First-principles data

amorphous Ga-Zn oxide (Ga:Zn = 1:2), O atom (of a hydroxyl; neighbours Zn at 1.87 Å (which has 4 O), Zn at 1.93 Å (4 O); H at 0.972 Å; 0.97 Å from the defect) at interstitial H (charge +1; as a hydroxyl; nearest metals Zn at 2.4 Å, Zn at 2.5 Å, Ga at 2.6 Å, Zn at 2.7 Å and Ga at 3.4 Å) by LAK on r2SCAN geometries (remark: such values missed their lab check; a learned potential made the glass; includes a lasting rearrangement of the glass; the sign means little, as η is near 1) => ¹⁷O quadrupole coupling constant (C_Q) -6.26 MHz, EFG tensor asymmetry 0.93
gas-phase reaction MoO$_{2}$Cl$_{2}$ + PH$_{3}$ → MoO$_{2}$(PH$_{2}$)Cl + HCl by r2SCAN-D4//ωB97X-D3(BJ) (remark: the same calculation in ωB97M-V missed its lab check on activation energies) => enthalpic barrier at 298 K from infinitely separated reactants along the singlet reaction path 107.6 kJ mol⁻¹
subsurface interstitial H under the stepped Rh(211) surface, 1.4 H atoms/nm², most stable site up to 2.15 Å deep by rev-vdW-DF2 (remark: this method missed its lab check on pure metals) => reaction energy ΔE for 1/2 H$_{2}$(g) → absorbed H (ΔE < 0 exothermic) 0.22 eV, energy difference ΔE with respect to H at the surface adsorption site 0.81 eV
4H-SiC (space group P63mc), O on C's site next to Ti on Si's site, 4H polytype, charge -1, spin 1/2, on the hexagonal site of C and the quasi-cubic site of Si, about Cs symmetry, nucleus: Ti with 1 O at 2.04 Å, 3 C at 2.07 to 2.30 Å and 1 Si at 2.61 Å, part of the defect and with the most spin by r2SCAN on HSE06 geometries => atomic spin population (Voronoi partitioning) 0.777 electrons
α-cristobalite SiO2(101) with 4.9 single silanols per nm², band of the O-H stretch of OH bonded to Si (one mode per cell) at the reacting site before the step O-SiMe3* + ZrCl4 → O-ZrCl3* + SiMe3Cl (earlier: SiMe3(NMe2) binds at O-H and loses NMe2 as HNMe2), 1.6 nm² cell by rev-vdW-DF2 (remark: such values missed their lab check in r2SCAN+rVV10) => harmonic frequency ω 3653 cm-1
non-crystalline In–Ga–Zn oxide with [In]:[Ga]:[Zn] = 1:2:1, O atom (of a hydroxyl; neighbours Ga at 1.84 Å (which has 4 O), Zn at 2.11 Å (5 O); H at 0.989 Å; 0.99 Å from the defect) at an O vacancy holding two H (charge +2; as one H on metal and a hydroxyl; the missing O was bonded to 2 Ga and 1 Zn; nearest metals Ga at 1.7 Å, Zn at 2.1 Å, Ga at 2.9 Å, Ga at 3.1 Å and Zn at 3.3 Å) by r2SCAN ΔSCF (remark: a learned potential made the glass; includes a lasting rearrangement of the glass; without the cell's charged background, about 0.2 eV higher per unit of positive charge) => E$_{B}$(O 1s) − ⟨E$_{B}$(O 1s, defect-free film)⟩ 1.14 eV
HfZrO4 (space group Pc), Al on Zr's site next to interstitial H, net spin 1 μB at charge -1 and 0 μB at charge -2, in a metastable form at charge -2 by DD-r2SCAN (remark: one charge is never the lowest (negative U); the host also self-traps holes; such values missed their lab check) => vertical emission energy for radiative hole capture at charge state -2 4.99 eV
V_O defect in the interface region of a-ZrO$_{2}$ on a-Al$_{2}$O$_{3}$, 0.1 Å into the amorphous Al2O3 from interface 1, total charge +2, reaction: H in the O vacancy + H on a nearby anion → the vacancy + H2 by r2SCAN + harmonic transition-state theory (remark: one path at one site in one model; may include a change elsewhere in the stack; only H's modes are counted, with one too many at the saddle; no tunnelling; not checked against measurements) => deuterium kinetic isotope effect (k$_{H}$/k$_{D}$) on the forward rate constant at 125 °C 1.4, deuterium kinetic isotope effect (k$_{H}$/k$_{D}$) on the forward rate constant at 400 °C 1.2, H/D KIE for the reverse step at 125 °C 1.2
gas-phase dissociative ionization e⁻ + W(CO)$_{4}$(thf) → W(CO)$_{4}$⁺ + THF + 2 e⁻, thf: tetrahydrofuran by r2SCAN-D4//ωB97X-D3(BJ) (remark: not checked against measurements) => minimum energy thermochemically required for the reaction at 0 K 9.95 eV
the gas-phase oxidative addition Ir(EtCp) + Cl2 → Ir(EtCp)Cl2 by ωB97M-V//ωB97X-D3(BJ) (remark: this method missed its lab check on transition metals' reaction enthalpies; strong spin-orbit coupling is left out) => enthalpy of reaction at 298 K -584.9 kJ mol⁻¹, ΔG$_{rxn}$ (100 °C, 1 bar) -519.7 kJ mol⁻¹, ΔG$_{rxn}$ (200 °C, 1 bar) -501.7 kJ mol⁻¹, ΔG$_{rxn}$ (300 °C, 1 bar) -483.7 kJ mol⁻¹, ΔG$_{rxn}$ (400 °C, 1 bar) -465.7 kJ mol⁻¹
non-crystalline In–Ga–Zn oxide with [In]:[Ga]:[Zn] = 1:1:4, O atom (bonded to 1 In and 3 Zn; 3.44 Å from the defect) at an O vacancy (charge 0; the missing O was bonded to 4 Zn; nearest metals Zn at 1.6 Å, Zn at 1.9 Å, Zn at 1.9 Å, Zn at 3.0 Å and In at 3.6 Å) by DFT (r2SCAN) (remark: not checked against measurements; a learned potential made the glass; with the core hole its sign may differ) => initial-state O 1s core-level shift (CLS) from the mean O binding energy in the defect-free film -0.12 eV, O 1s BE shift (initial state only, same atom, defective minus pristine) -0.26 eV
Re (space group P63/mmc), free-standing 2.23 nm thick (0001) film, 10 atomic layers by DFT (r2SCAN) => separation of atomic planes 1 and 2 from the top after relaxation 2.083 Å, separation of atomic planes 2 and 3 from the top after relaxation 2.324 Å, separation of atomic planes 3 and 4 from the top after relaxation 2.156 Å
amorphous In-Zn oxide (In:Zn = 1:3), O atom (bonded to 4 Zn; 3.17 Å from the defect) at an O vacancy holding one H (charge -1; as H on metal; the missing O was bonded to 3 In and 1 Zn; nearest metals Zn at 1.8 Å, In at 1.9 Å, Zn at 2.0 Å, In at 2.8 Å and In at 3.7 Å) by LAK on r2SCAN geometries (remark: such values missed their lab check; a learned potential made the glass; it may ionize in a larger cell; metals trap two of the electrons, and in HSE06 such forms are almost never as stable as charge +1; includes a lasting rearrangement of the glass) => ¹⁷O quadrupole coupling constant (C_Q) 1.70 MHz
C40 VSi2(0001) / 4 atomic planes of hcp Ru(0001) / C40 VSi2(0001) junction, listed bottom to top, 1:3:1 surface-cell match, strain ≤ 2.2%, close-packed rows parallel by RPBE (remark: the same calculation in r2SCAN missed its lab check; an idealized interface) => work of adhesion (between the lower VSi2 and the Ru) 4.18 J/m², W$_{ad}$ of the Ru/upper VSi$_{2}$ interface 4.18 J/m2
MgO (space group Fm-3m), Cu on Mg's site, net spin 1 μB at charge 0 and 0 μB at charge -1 by hybrid DFT (HSE06) => mass-weighted structural difference ΔQ = (Σ m$_{i}$ ΔR_i²)^½ between charge states 0 and -1 1.47 amu^½ Å, maximum atomic displacement between charge states 0 and -1 0.19 Å
non-crystalline In–Ga–Zn oxide with [In]:[Ga]:[Zn] = 2:1:2, Ga atom (bonded to 4 O; 3.82 Å from the defect) at an O vacancy (charge 0; the missing O was bonded to 1 In, 1 Ga and 1 Zn; nearest metals Ga at 1.6 Å, In at 1.6 Å, Zn at 2.0 Å, In at 3.3 Å and Zn at 3.4 Å) by HSE06 on r2SCAN geometries (remark: such values missed their lab check; a learned potential made the glass) => quadrupole interaction constant C_Q of the ⁷¹Ga nucleus 28.9 MHz